* LuAl<sub>3</sub> (P6<sub>3</sub>/mmc), (0001) facet, slab thickness = 9.2 Å: r²SCAN+rVV10 work function 4.1 eV